{"formula": "HoCuGe", "sg": "P63mc", "xc": "r²SCAN", "nearest neighbours (Cu–Ge) [Å]": 2.47, "nearest neighbours (Ho–Cu) [Å]": 2.89}
{"formula": "Ag2In8Sn", "sg": "P-1", "xc": "r²SCAN", "elastic constant (C11) [GPa]": 47.7, "elastic constant (C12) [GPa]": 34.5, "elastic constant (C13) [GPa]": 43.9, "elastic constant (C22) [GPa]": 56.4, "elastic constant (C23) [GPa]": 42.3, "elastic constant (C33) [GPa]": 60.3}